Cs<sub>3</sub>NaAg<sub>2</sub>F<sub>9</sub> in P-3m1; r2SCAN shifted to the HSE06 gap; n(E ⊥ c) at 589 nm: 1.54; RI at 589 nm (along c): 3.70
C<sub>4</sub>H<sub>10</sub>BaN<sub>8</sub>O<sub>6</sub> in P-1; r2SCAN+rVV10 shifted to the HSE06 gap; absorption threshold for vertical transitions at α = 1 μm⁻¹: 3.14 eV; computed optical absorption onset relative to E<sub>g</sub>: 0.00 eV; absorption threshold for vertical transitions at α = 10 μm⁻¹: 3.19 eV; direct-transition absorption coefficient α(589 nm): 0.00 per μm; ideal solar cell efficiency for a 0.5 μm thick absorber with direct absorption only: 2.6 %
KLi3U2Se6 in C2/m; r2SCAN+rVV10; number of electrons in occupied 3p states per K atom: 6.0; DOS-weighted average of E − E<sub>F</sub> over occupied K 3p states: -13.72 eV; number of electrons in occupied 6d states per U atom: 2.4; number of electrons in occupied 5f states per U atom: 2.9; DOS-weighted average of E − E<sub>F</sub> over occupied U 5f states: -1.08 eV; number of electrons in occupied 4p states per Se atom: 4.7
tetragonal Hf2Ni2AlBi in No. 122; DFT-r2SCAN; number of electrons in occupied 6s states per Bi atom: 1.6; DOS-weighted average of E − E<sub>VBM</sub> over occupied Bi 6s states: -11.80 eV; number of electrons in occupied 6p states per Bi atom: 3.6; DOS-weighted average of E − E<sub>VBM</sub> over occupied Bi 6p states: -3.47 eV